Calculated properties

We ran r²SCAN on alpha-aluminum phosphate (T = 600 K) and found that its a-axis lattice thermal conductivity of a single 100 nm grain is 2.1 W/(m K), its b-axis lattice thermal conductivity of a single 100 nm grain is 2.1 W/(m K) and its grain-interior phonon thermal conductivity parallel to c at 100 nm grain size is 4.0 W/(m K).
When La2CrO6 (C2/c) (at 300 K) is calculated with r²SCAN, the a-axis lattice thermal conductivity of a single 100 nm grain is 1.5 W/(m K), the b-axis lattice thermal conductivity of a single 100 nm grain is 2.3 W/(m K) and the grain-interior phonon thermal conductivity parallel to c at 100 nm grain size is 2.6 W/(m K).
We ran r2SCAN+U on FeGa₂(PO₄)₃ (C2) (T = 300 K) and found that its a-axis lattice thermal conductivity of a single 100 nm grain is 2.1 W/(m K), its b-axis lattice thermal conductivity of a single 100 nm grain is 2.2 W/(m K) and its grain-interior phonon thermal conductivity parallel to c at 100 nm grain size is 3.2 W/(m K).
We ran r²SCAN on YP₃O₉ (yttrium metaphosphate) (C222₁) (T = 300 K) and found that its a-axis lattice thermal conductivity of a single 100 nm grain is 1.5 W/(m K), its b-axis lattice thermal conductivity of a single 100 nm grain is 2.0 W/(m K) and its grain-interior phonon thermal conductivity parallel to c at 100 nm grain size is 1.5 W/(m K).
When BaB2O4 (R-3c) (at 300 K) is calculated with r²SCAN, the a-axis lattice thermal conductivity of a single 100 nm grain is 1.4 W/(m K), the b-axis lattice thermal conductivity of a single 100 nm grain is 1.4 W/(m K) and the grain-interior phonon thermal conductivity parallel to c at 100 nm grain size is 1.2 W/(m K).
We ran r²SCAN on Cu₂SO₄ (copper(I) sulfate) (C2/c) (T = 300 K) and found that its a-axis lattice thermal conductivity of a single 100 nm grain is 1.1 W/(m K) and its grain-interior phonon thermal conductivity parallel to c at 100 nm grain size is 1.3 W/(m K).
We ran r2SCAN+U on SrMgCr(PO₄)₂ (P-1) (T = 300 K) and found that its a-axis lattice thermal conductivity of a single 100 nm grain is 1.8 W/(m K) and its grain-interior phonon thermal conductivity parallel to c at 100 nm grain size is 1.6 W/(m K).
We ran r²SCAN on KBO2 (R-3c) (at 300 K) and found that its grain-interior phonon thermal conductivity parallel to c at 100 nm grain size is 0.87 W/(m K).
We ran r²SCAN on KZn2(BO3)Br2 (R32) (at 300 K) and found that its a-axis lattice thermal conductivity of a single 100 nm grain is 1.5 W/(m K), its b-axis lattice thermal conductivity of a single 100 nm grain is 1.5 W/(m K) and its grain-interior phonon thermal conductivity parallel to c at 100 nm grain size is 0.65 W/(m K).
We ran r²SCAN on SiO₂ (silica) (P2₁/c) (T = 300 K) and found that its a-axis lattice thermal conductivity of a single 100 nm grain is 3.7 W/(m K), its b-axis lattice thermal conductivity of a single 100 nm grain is 5.4 W/(m K) and its grain-interior phonon thermal conductivity parallel to c at 100 nm grain size is 4.2 W/(m K).
We ran r2SCAN+rVV10 on CH₄LiN₃ (lithium guanidinate) (P2₁/c) (T = 300 K) and found that its a-axis lattice thermal conductivity of a single 100 nm grain is 2.6 W/(m K), its b-axis lattice thermal conductivity of a single 100 nm grain is 3.4 W/(m K) and its grain-interior phonon thermal conductivity parallel to c at 100 nm grain size is 3.8 W/(m K).
We ran r2SCAN+U on SrMo₃O₆(PO₄)₂ (P2₁/m) (T = 600 K) and found that its b-axis lattice thermal conductivity of a single 100 nm grain is 1.6 W/(m K).
When AuSiF₆ (P-1) (T = 300 K) is calculated with r2SCAN+rVV10, the a-axis lattice thermal conductivity of a single 100 nm grain is 3.8 W/(m K), the b-axis lattice thermal conductivity of a single 100 nm grain is 2.4 W/(m K) and the grain-interior phonon thermal conductivity parallel to c at 100 nm grain size is 3.5 W/(m K).
When Li₂CN₂ (lithium cyanamide) (I4/mmm) (T = 300 K) is calculated with r²SCAN, the a-axis lattice thermal conductivity of a single 100 nm grain is 17 W/(m K), the b-axis lattice thermal conductivity of a single 100 nm grain is 17 W/(m K) and the grain-interior phonon thermal conductivity parallel to c at 100 nm grain size is 11 W/(m K).
When C₄H₄Li₂O₆ (lithium tartrate) (Cc) (T = 300 K) is calculated with r2SCAN+rVV10, the a-axis lattice thermal conductivity of a single 100 nm grain is 3.1 W/(m K) and the b-axis lattice thermal conductivity of a single 100 nm grain is 2.3 W/(m K).
We ran r²SCAN on SnSbO4 (Cmmm) (at 600 K) and found that its a-axis lattice thermal conductivity of a single 100 nm grain is 2.8 W/(m K), its b-axis lattice thermal conductivity of a single 100 nm grain is 3.0 W/(m K) and its grain-interior phonon thermal conductivity parallel to c at 100 nm grain size is 4.1 W/(m K).
When Pd(SO₄)₂ (C2/m) (T = 300 K) is calculated with r2SCAN+rVV10, the a-axis lattice thermal conductivity of a single 100 nm grain is 1.6 W/(m K), the b-axis lattice thermal conductivity of a single 100 nm grain is 0.62 W/(m K) and the grain-interior phonon thermal conductivity parallel to c at 100 nm grain size is 13 W/(m K).
When Rh₂(SO₄)₃ (rhodium sulfate) (R-3) (T = 300 K) is calculated with r²SCAN, the a-axis lattice thermal conductivity of a single 100 nm grain is 2.0 W/(m K), the b-axis lattice thermal conductivity of a single 100 nm grain is 2.0 W/(m K) and the grain-interior phonon thermal conductivity parallel to c at 100 nm grain size is 2.2 W/(m K).
When Rb₄CuSi₂O₇ (P-1) (T = 300 K) is calculated with r²SCAN, the a-axis lattice thermal conductivity of a single 100 nm grain is 0.95 W/(m K) and the grain-interior phonon thermal conductivity parallel to c at 100 nm grain size is 0.84 W/(m K).
When gamma-barium metaphosphate (T = 300 K) is calculated with r²SCAN, the a-axis lattice thermal conductivity of a single 100 nm grain is 0.95 W/(m K), the b-axis lattice thermal conductivity of a single 100 nm grain is 1.6 W/(m K) and the grain-interior phonon thermal conductivity parallel to c at 100 nm grain size is 1.1 W/(m K).